Calculated properties

[rev-vdW-DF2//r2SCAN+rVV10] Cu2O(100) with 5.6 bridging OH per nm² (a model of copper's native oxide), reaction O-H* + HfCpCl3 → O-Hf(C5H5)Cl2* + HCl (HfCpCl3 = trichloro(cyclopentadienyl)hafnium), 1.43 nm² cell (remark: r2SCAN+rVV10 missed its lab check on barriers; includes a rearrangement of the surface): activation energy Ea referenced to the adsorbed state = 0.65 eV
[rev-vdW-DF2//r2SCAN+rVV10] clean Si(001)-2×1, strained by +1.5% in its plane, reaction SiH4(g) → SiH3* + H* (dissociative adsorption) at the two atoms of one dimer (bare Si and bare Si), 2.44 nm² cell (remark: r2SCAN+rVV10 missed its lab check on barriers): Ea (relative to the adsorbed state) = 0.25 eV, saddle-point energy relative to the separated reactants = -0.10 eV, reverse activation barrier Ea(rev) = 1.92 eV